{"formula": "H_i at the a-SiO₂/a-InGaZnO₄ interface (model no. 2)", "case": "within amorphous SiO₂, 4.0 Å off interface 2, attached to 1 O in charge state q = +1, to 1 Si in charge state q = -1", "xc": "HSE", "remark": "one site in one model; its depth differs with its charge", "net spin magnetic moment in charge state +1 [Bohr magnetons]": 0.00, "distance from the H atom to its nearest bonded neighbor, O, in the +1 charge state [Å]": 0.965, "q_IAO(H), charge state +1 [e]": 0.44}
{"formula": "H-terminated Ge dangling bond (Ge2O≡Ge-H) near the Al₂O₃/Ge(001) interface", "case": "distance from interface 1 0.8 Å, within Ge, upper (001) face adjoining Al₂O₃", "xc": "HSE", "remark": "one site in one model", "net spin magnetic moment in charge state 0 [Bohr magnetons]": 0.00}
{"formula": "an O vacancy with added H near the interface of amorphous Al2O3 on amorphous InGaZnO4", "case": "0.7 Å into the amorphous InGaZnO4 from interface 2", "xc": "HSE", "remark": "one site in one model; the passivant doesn't stay bonded at the defect", "net spin magnetic moment in charge state +3 [Bohr magnetons]": 0.00, "distance from the H atom to its nearest bonded neighbor, O, in the +3 charge state [Å]": 0.965, "q_IAO(H), charge state +3 [e]": 0.38}
{"formula": "C vacancy near the interface of SiO2 on 4H-SiC(11-20)", "case": "0.8 Å into the 4H-SiC from interface 2, at a site bonded to 1 O + 3 Si", "xc": "HSE", "remark": "one site in one model; the defect moves or rebonds away from this site", "net spin magnetic moment in charge state +2 [Bohr magnetons]": 0.00, "shortest distance between neighbouring atoms across the vacancy, O-Si, charge state +2 [Å]": 1.79}
{"formula": "substitutional Si on an Hf site near the amorphous HfO₂/amorphous InGaZnO₄ interface", "case": "z = 2.5 Å into a-HfO₂ (z = 0 at interface 2), bonding neighbors: 6 O", "xc": "HSE", "remark": "one site in one model", "net spin magnetic moment in charge state +1 [Bohr magnetons]": 1, "distance from the Si atom to its nearest bonded neighbor, O, in the +1 charge state [Å]": 1.615, "q_IAO(Si), charge state +1 [e]": 1.70, "highest Hirshfeld atomic spin density, on O, q = +1 [Bohr magnetons]": 0.53}
{"formula": "selenium ad-atom on a single freestanding sheet of 2H-phase MoSe₂", "xc": "HSE", "remark": "such sites, shapes and spins missed their lab check", "μ_spin, net, at charge 0 [Bohr magnetons]": 0.0, "μ_spin, net, at charge -1 [Bohr magnetons]": 1}
{"formula": "an N vacancy with added 2 H near the interface of SiO2 on GaN(1-100)", "case": "0.5 Å into the GaN from interface 1", "xc": "HSE", "remark": "one site in one model; the defect moves or rebonds away from this site", "net spin magnetic moment in charge state -1 [Bohr magnetons]": 0.00}
{"formula": "V_O + 2 H near the a-Al₂O₃/a-InGa₃Zn₂O₈ interface", "case": "distance from interface 1 into the amorphous Al₂O₃: 1.2 Å", "xc": "HSE", "remark": "one site in one model; the passivant doesn't stay bonded at the defect; its depth differs with its charge", "net spin magnetic moment in charge state +4 [Bohr magnetons]": 0.00}
{"formula": "O-vacancy defect near the interface between SiO₂ and Si(001)", "case": "z = 3.1 Å into a-SiO₂ (z = 0 at interface 2), bonding neighbors: 2 Si", "xc": "HSE", "remark": "one site in one model", "net spin magnetic moment in charge state +1 [Bohr magnetons]": 1, "nearest Si–Si spacing across the vacancy for q = +1 [Å]": 4.02, "highest Hirshfeld atomic spin density, on Si, q = +1 [Bohr magnetons]": 0.66}
{"formula": "H adatom on a freestanding 1T-phase ZrSe₂ monolayer", "xc": "HSE", "remark": "such sites, shapes and spins missed their lab check", "μ_spin, net, at charge +1 [Bohr magnetons]": 0.0, "shortest H–Se interatomic distance at charge +1 [Å]": 1.46, "z(H) − z(outer atomic plane), charge state q = +1 [Å]": 1.34, "net Bader charge of H in the +1 charge state [e]": 0.00, "μ_spin, net, at charge -1 [Bohr magnetons]": 0.0, "shortest H–Zr interatomic distance at charge -1 [Å]": 1.81}
{"formula": "O dangling bond (backed by one Si) near the interface of SiO2 on Si0.75Ge0.25(110) strained to Si", "case": "distance from interface 1 into the amorphous SiO₂: 5.8 Å", "xc": "HSE", "remark": "one site in one model", "net spin magnetic moment in charge state 0 [Bohr magnetons]": 1, "distance from the O atom to its nearest bonded neighbor, Si, in the 0 charge state [Å]": 1.652, "q_IAO(O), charge state 0 [e]": -0.50, "highest Hirshfeld atomic spin density, on O, q = 0 [Bohr magnetons]": 0.87}
{"formula": "an O vacancy with added H near the interface of amorphous HfO2 on amorphous InGa3Zn2O8", "case": "5.8 Å into the amorphous HfO2 from interface 1", "xc": "HSE", "remark": "one site in one model; the passivant doesn't stay bonded at the defect", "net spin magnetic moment in charge state +3 [Bohr magnetons]": 0.00, "distance from the H atom to its nearest bonded neighbor, O, in the +3 charge state [Å]": 0.966, "q_IAO(H), charge state +3 [e]": 0.39}
{"formula": "near-interfacial V_O in an amorphous HfO₂/InGaZn₄O₇ bilayer, both layers amorphous", "case": "z = 5.5 Å into a-HfO₂ (z = 0 at interface 2), bonding neighbors: 4 Hf", "xc": "HSE", "remark": "one site in one model", "net spin magnetic moment in charge state 0 [Bohr magnetons]": 0.00, "nearest Hf–Hf spacing across the vacancy for q = 0 [Å]": 3.20}
{"formula": "O vacancy with added H near the amorphous HfO₂/amorphous In₃GaZn₂O₈ interface", "case": "distance from interface 1 into the amorphous HfO₂: 5.1 Å", "xc": "HSE", "remark": "one site in one model; the passivant doesn't stay bonded at the defect", "net spin magnetic moment in charge state +3 [Bohr magnetons]": 0.00, "distance from the H atom to its nearest bonded neighbor, O, in the +3 charge state [Å]": 0.970, "q_IAO(H), charge state +3 [e]": 0.38}
{"formula": "H_i near the a-HfO₂/a-SiO₂ interface", "case": "within amorphous SiO₂, 2.3 Å off interface 2, attached to 1 O in charge state q = +1, to 1 Si in charge state q = -1", "xc": "HSE", "remark": "one site in one model; the H stays a proton, with its electrons on the stack's own atoms", "net spin magnetic moment in charge state 0 [Bohr magnetons]": 1, "distance from the H atom to its nearest bonded neighbor, O, in the 0 charge state [Å]": 0.964, "q_IAO(H), charge state 0 [e]": 0.43, "highest Hirshfeld atomic spin density, on Si, q = 0 [Bohr magnetons]": 0.49}
{"formula": "near-interface Sn_Zn plus H in an a-Al₂O₃/a-InGaZn₄O₇ stack", "case": "distance from interface 1 into the amorphous InGaZn₄O₇: 6.8 Å", "xc": "HSE", "remark": "one site in one model", "net spin magnetic moment in charge state +3 [Bohr magnetons]": 0.00}
{"formula": "substitutional sulfur on the molybdenum sublattice of a suspended 2H-MoS₂ monolayer at 2% compressive biaxial strain", "xc": "HSE", "remark": "may be a broken-symmetry spin state; such sites, shapes and spins missed their lab check", "μ_spin, net, at charge 0 [Bohr magnetons]": 0.0}
{"formula": "substitutional C on one Se site with an adjacent Se vacancy on the opposite side of free-standing monolayer 2H-WSe₂", "xc": "HSE", "remark": "such sites, shapes and spins missed their lab check", "μ_spin, net, at charge +1 [Bohr magnetons]": 1, "shortest C–W interatomic distance at charge +1 [Å]": 1.94, "net Bader charge of C in the +1 charge state [e]": -1.40, "μ_spin, net, at charge 0 [Bohr magnetons]": 0.0, "shortest C–W interatomic distance at charge 0 [Å]": 1.97, "net Bader charge of C in the 0 charge state [e]": -1.37}
{"formula": "single F atom on a pristine freestanding h-BN monolayer", "case": "at the penetration transition state", "xc": "RPBE-D3(0) on r2SCAN+rVV10 geometries", "remark": "bonds of the sheet break open", "total m_spin [Bohr magnetons]": 1}
{"formula": "an extra Cu atom in silicon-rich hydrogenated amorphous silicon nitride (SiN:H) with 13% H", "case": "charge +1, mean over cells", "xc": "r²SCAN", "remark": "the glass is a bond-switching model", "total magnetisation at the diffusion saddle point [Bohr magnetons]": 0, "NN distance of Cu (migration transition state, TS) [Å]": 2.16, "strain energy of the glass at the transition state of migration [eV]": 1.48}
{"formula": "added Mo atom in hydrogenated amorphous silicon carbide with 42% H (SiC:H)", "case": "defect charge 0, ensemble average over cells", "xc": "r²SCAN", "remark": "the glass is a bond-switching model", "total magnetic moment in the initial state of migration [Bohr magnetons]": 0, "nearest-neighbor distance of Mo in the initial state of migration [Å]": 1.70, "strain energy of the glass in the initial state of migration [eV]": 5.05}
{"formula": "an O vacancy near the interface of orthorhombic Hf0.5Zr0.5O2(100) on amorphous SiO2", "case": "0.6 Å into the amorphous SiO2 from interface 1, at a site bonded to 1 Hf + 1 Si", "xc": "HSE", "remark": "one site in one model", "net spin magnetic moment in charge state +1 [Bohr magnetons]": 1, "shortest distance between neighbouring atoms across the vacancy, Si-Hf, charge state +1 [Å]": 4.12, "highest Hirshfeld atomic spin density, on Si, q = +1 [Bohr magnetons]": 0.58}
{"formula": "isolated In atom dissolved in a-SiOₓ of composition x = 1.5", "case": "charge state +3, averaged over the lowest-energy site in each cell", "xc": "r²SCAN", "remark": "the glass is a bond-switching model; charge or spin leaves the guest in some cells", "N↑ − N↓ [Bohr magnetons]": 0}
{"formula": "Ge dangling bond (O_3≡Ge•) near the nitrided GeO₂/Ge(001) interface", "case": "distance from interface 1 into the amorphous GeO₂: 5.1 Å", "xc": "HSE", "remark": "one site in one model; the defect moves or rebonds away from this site", "net spin magnetic moment in charge state +1 [Bohr magnetons]": 0.00, "distance from the Ge atom to its nearest bonded neighbor, O, in the +1 charge state [Å]": 1.722, "q_IAO(Ge), charge state +1 [e]": 1.66}
{"formula": "Se substituting for N in free-standing single-layer h-BN", "xc": "HSE", "remark": "such sites, shapes and spins missed their lab check", "μ_spin, net, at charge +1 [Bohr magnetons]": 0.0, "shortest Se–B interatomic distance at charge +1 [Å]": 2.00, "net Bader charge of Se in the +1 charge state [e]": -0.91, "μ_spin, net, at charge 0 [Bohr magnetons]": 1, "shortest Se–B interatomic distance at charge 0 [Å]": 2.05, "net Bader charge of Se in the 0 charge state [e]": -0.91}
{"formula": "rhenium atom replacing tungsten in a free-standing WSi₂N₄ monolayer", "xc": "HSE", "remark": "such sites, shapes and spins missed their lab check", "μ_spin, net, at charge -1 [Bohr magnetons]": 0.0, "shortest Re–N interatomic distance at charge -1 [Å]": 2.07, "net Bader charge of Re in the -1 charge state [e]": 1.61}
{"formula": "an As dangling bond (backed by one As, one Ga and one In) with added Cl near the interface of Al2O3 on As-terminated In0.5Ga0.5As(001)", "case": "0.9 Å into the In0.5Ga0.5As from interface 1, the upper As-terminated (001) face of In0.5Ga0.5As against Al2O3", "xc": "HSE", "remark": "one site in one model; the passivant doesn't stay bonded at the defect; the defect moves or rebonds away from this site", "net spin magnetic moment in charge state -1 [Bohr magnetons]": 1, "distance from the Cl atom to its nearest bonded neighbor, Al, in the -1 charge state [Å]": 2.287, "q_IAO(Cl), charge state -1 [e]": -0.20, "highest Hirshfeld atomic spin density, on As, q = -1 [Bohr magnetons]": 0.69}
{"formula": "vacant Si site near the interface between a pseudomorphic Si₀.₅Ge₀.₅ layer and its Si(001) substrate", "case": "site with 4 bonded Si neighbours, 3.4 Å into Si from interface 1", "xc": "HSE", "remark": "one site in one model", "net spin magnetic moment in charge state 0 [Bohr magnetons]": 0.00, "nearest Si–Si spacing across the vacancy for q = 0 [Å]": 2.95}
{"formula": "H_i near the interfaces of the HfO₂/SiO₂/Si(110) stack", "case": "2.7 Å into the amorphous SiO2 from interface 3, the second interface of SiO2 with HfO2, bonded to 1 O at charge +1, bonded to 2 Hf at charge -1", "xc": "HSE", "remark": "one site in one model", "net spin magnetic moment in charge state 0 [Bohr magnetons]": 1, "q_IAO(H), charge state 0 [e]": 0.01, "highest Hirshfeld atomic spin density, on H, q = 0 [Bohr magnetons]": 0.86}
{"formula": "S on O's site near the interface of amorphous Al2O3 on monolayer MoS2", "case": "z = 1.0 Å into a-Al₂O₃ (z = 0 at interface 1), bonding neighbors: 3 Al", "xc": "HSE06+D3(BJ)", "remark": "one site in one model", "net spin magnetic moment in charge state +1 [Bohr magnetons]": 1, "distance from the S atom to its nearest bonded neighbor, Al, in the +1 charge state [Å]": 2.292, "q_IAO(S), charge state +1 [e]": -0.25, "highest Hirshfeld atomic spin density, on S, q = +1 [Bohr magnetons]": 0.47}
{"formula": "single H atom adsorbed on free-standing puckered SnSe monolayer", "xc": "HSE", "remark": "such sites, shapes and spins missed their lab check", "μ_spin, net, at charge +1 [Bohr magnetons]": 0.0, "shortest H–Sn interatomic distance at charge +1 [Å]": 1.70, "z(H) − z(outer atomic plane), charge state q = +1 [Å]": 1.08, "net Bader charge of H in the +1 charge state [e]": -0.26, "μ_spin, net, at charge 0 [Bohr magnetons]": 1, "shortest H–Sn interatomic distance at charge 0 [Å]": 1.78}
{"formula": "NH₂ substituting for S in freestanding monolayer 2H-WS₂", "xc": "HSE", "remark": "such sites, shapes and spins missed their lab check", "μ_spin, net, at charge +1 [Bohr magnetons]": 0.0, "μ_spin, net, at charge 0 [Bohr magnetons]": 1, "μ_spin, net, at charge -1 [Bohr magnetons]": 0.0}